r²SCAN on HSE06 geometries run on Si-I, Au_i, charge 0, spin 1/2, about Td symmetry, nucleus: Si with 4 Si at 2.35 to 2.44 Å and 1 Au at 2.77 Å, 2.77 Å from the atom with the most spin, mean of 6 alike (remark: this charge is never the stable one; probably depends on the cell's size) finished: net unpaired spin inside the atomic Voronoi polyhedron = 0.012 electrons